Simulation summary

## AlCl3 adsorbed on low-cristobalite SiO2(101) with a surface NH2 density of 4.9 nm⁻², molecular adsorption, coverage 0.61 nm⁻²
RPBE-D3//r²SCAN+rVV10 results
remark: not checked against measurements; counts from the monomer, though the vapour can be largely dimers; the surface is metastable, as it has a lower form
E_slab+ads − E_slab − E_ads,free: -2.15 eV